Q: What does GGA-PBE give for CuZr [Pm-3m]?
A: The average DOS within approximately ±0.2 eV of the Fermi level is 1.432 states/eV per atom, the Fermi velocity averaged over the Fermi surface is 2.812 10⁵ m/s and the energy relative to the Cm phase is 30.23 meV atom⁻¹.

Task: estimate the GGA-PBE result for HgCuSTe [P-4m2].
Answer: average DOS within approximately ±0.2 eV of the Fermi level 0.551 states/eV per atom, Hill shear modulus 10.99 GPa, Hill Young's modulus EH 30.81 GPa, C11 67.17 GPa, C12 36.98 GPa and C13 47.21 GPa